compound & symmetry & case & functional & remark & electron effective mass m* [m_0] \\
\hline
Zr$_2$TiHfO$_8$ & No. 121 & - & DFT-PBEsol & - & 2.95 \\
Ge4S3Se5 & C2 & -1% biaxial strain in the (001) plane & DFT-PBE & doubtful & 1.51 \\
InB5N6 & P-62m & - & revTPSS & - & 1.00 \\
GeSi$_4$C$_5$ & No. 119 & +2.4% equibiaxial strain in (001) & GFN1-xTB (tight binding) & doubtful & 0.54 \\
LiC & No. 71 & -1.5% equibiaxial strain in (100) & GLLB-SC & - & 0.74 \\
NbTaY$_2$O$_8$ & No. 3 & P = 4 GPa & DFT-PBEsol & doubtful: the k-points may have missed a band edge, or a crossing of bands & 2.50 \\
ZrCe$_3$O$_8$ & No. 123 & - & PBE+U+D3(BJ)-ATM & doubtful & 3.82 \\
scandium tantalate & No. 14 & in the YTaO$_4$ lattice & DFT-PBEsol & - & 0.69 \\
Li4AgI5 & R-3m & - & DFT-r2SCAN & - & 0.66 \\
GeSi5C6 & P3m1 & on the lattice of SnSi5C6 & DFT-PBEsol & - & 0.44 \\
Ge$_2$SiN$_4$ & No. 160 & +1.5% equibiaxial strain in (0001) & PBE+D3 & - & 0.38 \\
hafnium silicate & No. 26 & - & DFT-PBE & - & 0.65 \\
Ga2AlPAs2 & Pm & +1% biaxial strain in the (001) plane & DFT-PBE & - & 0.17 \\
KLiTa2O6 & Pmm2 & - & DFT (LDA) & - & 0.47 \\
strontium iodide & No. 225 & - & GLLB-SC & - & 0.52 \\
Al$_2$BiLaO$_6$ & No. 44 & - & DFT-PBE & - & 0.37 \\
SnSiO$_4$ & No. 5 & - & DFT-PBE & - & 0.64 \\
Pb$_3$NaCs$_2$I$_9$ & No. 164 & - & DFT-PBE & - & 0.19 \\
Zn$_4$CdMgO$_6$ & No. 8 & -2.4% uniaxial deformation along [010] & mBJ & - & 0.36 \\
LuLi$_2$Cl$_5$ & No. 87 & -2.25% uniaxial deformation along [110] & DFT-r2SCAN & doubtful & 1.04 \\
CdZnGa4O8 & F-43m & - & rSCAN & - & 0.24 \\
matlockite-type lanthanum oxychloride & - & +4.5% (100) biaxial strain, out-of-plane dimension fixed & DFT-PBE & - & 1.32 \\
ZrPb$_2$GeO$_6$ & No. 38 & ordering with Amm2 symmetry, 50% of pairs unlike & LAK & - & 0.42 \\
Mg$_3$SSe$_2$ & No. 164 & - & DFT (LDA) & - & 0.29 \\